Within ωB97M-V//ωB97X-D3(BJ), the gas-phase ion-pair formation e⁻ + CF2=CFCH=CH2 → CH2CHCCF2⁺ + F⁻ + e⁻ (parent molecule: 1,1,2-trifluoro-1,3-butadiene) (remark: not checked against measurements) is found to have a thermodynamic threshold energy at 0 K of 10.00 eV.

the gas-phase reaction e + BH(AsH3) → AsH3⁺ + BH + 2e was studied in B2GP-PLYP-D3(BJ)//ωB97X-D3(BJ) (remark: not checked against measurements; a ground state's spin is unsure; a species has a lower, rearranged form; the neutral has a lower form), where its thermodynamic threshold energy at 0 K equals 10.04 eV.

Within CCSD(T)//ωB97X-D3(BJ), the gas-phase dissociative ionization e⁻ + PHMe2 → PMe2 + H⁺ + 2 e⁻ (remark: not checked against measurements) is found to have a thermodynamic threshold energy at 0 K of 16.98 eV.

Within PBE0-D3(BJ)//ωB97X-D3(BJ), the gas-phase dissociative electron attachment e⁻ + Mn(MeCp)(CO) → Mn(CO)⁻ + MeCp (remark: not checked against measurements) is found to have a thermodynamic threshold energy at 0 K of 2.71 eV.

the gas-phase EI fragmentation AlCl2(NH3) + e⁻ → [AlCl(NH3)]⁺ + Cl + 2e⁻ was studied in B2GP-PLYP-D3(BJ)//ωB97X-D3(BJ) (remark: not checked against measurements), where its thermodynamic threshold energy at 0 K equals 10.86 eV.

the gas-phase dissociative electron attachment e⁻ + MgCl(NMe2) → MgCl⁻ + NMe2 was studied in B2GP-PLYP-D3(BJ)//ωB97X-D3(BJ) (remark: not checked against measurements), where its thermodynamic threshold energy at 0 K equals 1.35 eV.

the gas-phase dissociative electron attachment e⁻ + AlF3(thf) → AlF2(thf)⁻ (as loosely held pieces) + F (thf: tetrahydrofuran) was studied in B2GP-PLYP-D3(BJ)//ωB97X-D3(BJ) (remark: not checked against measurements), where its thermodynamic threshold energy at 0 K equals 6.06 eV.

Within CCSD(T)//ωB97X-D3(BJ), the gas-phase dissociative electron attachment e⁻ + MoO2MeCl → MoO2Cl⁻ + CH3 (remark: not checked against measurements; some of this molecule's thresholds have a large triples correction; a ground state's spin is unsure) is found to have a thermodynamic threshold energy at 0 K of 0.57 eV.

Within r²SCAN-D4//ωB97X-D3(BJ), the fragmentation of an isolated Rh(SiH3)(CO)3 molecule into Rh(SiH3)(CO)2⁻ and CO upon electron attachment (remark: not checked against measurements) is found to have a thermodynamic threshold energy at 0 K of -0.28 eV.

Within PBE0-D3(BJ)//ωB97X-D3(BJ), the gas-phase EI fragmentation TiHF3 + e⁻ → [TiF3]⁺ + H + 2e⁻ (remark: not checked against measurements) is found to have a thermodynamic threshold energy at 0 K of 11.63 eV.

Within ωB97M-V//ωB97X-D3(BJ), the gas-phase EI fragmentation CHI2 + e⁻ → [CHI]⁺ + I + 2e⁻ (remark: not checked against measurements) is found to have a thermodynamic threshold energy at 0 K of 11.04 eV.

Within ωB97M-V//ωB97X-D3(BJ), dissociative electron ionisation of an isolated AlOCl molecule giving neutral AlO, Cl⁺ and 2 outgoing electrons (remark: not checked against measurements) is found to have a thermodynamic threshold energy at 0 K of 17.35 eV.